Formula & System & Method & Remark & Adsorption Gibbs free energy ΔG$_{ads}$(T, p) at T = 200 °C and p = 10 Pa, harmonic approximation [eV] & Adsorption Gibbs free energy ΔG$_{ads}$(T, p) at T = 300 °C and p = 10 Pa, harmonic approximation [eV] & Adsorption Gibbs free energy ΔG$_{ads}$(T, p) at T = 400 °C and p = 10 Pa, harmonic approximation [eV] \\
\hline
Al(N(CH$_3$)$_2$)2(Me-amd)(ads) on RuAl(110) (Al/Ru termination) & Me-amd: N,N'-dimethylacetamidinate & rev-vdW-DF2 & this method missed its lab check on binding energies & -0.85 & -0.46 & -0.08 \\
O$_2$–TiSi$_2$(131) adsorption system (Strukturbericht C54 substrate, Si/Ti termination, Miller indices in the a < b < c setting) & - & rev-vdW-DF2 & this method missed its lab check on binding energies; some starts fell apart, so it may be short-lived & -1.97 & -1.72 & -1.48 \\
Al(C2H5)2Cp adsorbed on Al/Cu-terminated θ-CuAl2(101) & - & optB88-vdW//rev-vdW-DF2 & the same calculation in rev-vdW-DF2 missed its lab check on binding energies & -0.08 & 0.20 & 0.48 \\
c-C(CH$_2$CH$_3$)CH$_2$CH$_2$CH$_2$CH/Rh(100) & - & optB88-vdW//rev-vdW-DF2 & the same calculation in rev-vdW-DF2 missed its lab check on binding energies & -0.34 & -0.05 & 0.23 \\
AlCp adsorbed on Al-terminated Ni2Al3(10-11) & - & rev-vdW-DF2 & this method missed its lab check on binding energies & -0.50 & -0.27 & -0.04 \\
SiCl$_3$N(CH$_3$)$_2$ adsorbate on the Si/Ti-terminated Ti$_5$Si$_3$(0001) facet & - & r2SCAN+rVV10//rev-vdW-DF2 & the same calculation in rev-vdW-DF2 missed its lab check on binding energies; run without spin, with rev-vdW-DF2's change with spin added; the program warned about an electronic state; some starts fell apart, so it may be short-lived & 0.33 & 0.63 & 0.92 \\
ring species CH(SiH$_3$)CHCHCHCH adsorbed on HfSi(210) with Si as the outermost layer (b axis shortest, a axis longest) & - & r2SCAN+rVV10//rev-vdW-DF2 & the same calculation in rev-vdW-DF2 missed its lab check on binding energies & -0.66 & -0.37 & -0.08 \\
HCl adsorbed on η2-CuAl(001) terminated by Al and Cu (axes b < c < a) & - & optB88-vdW//rev-vdW-DF2 & the same calculation in rev-vdW-DF2 missed its lab check on binding energies & 0.63 & 0.83 & 1.03 \\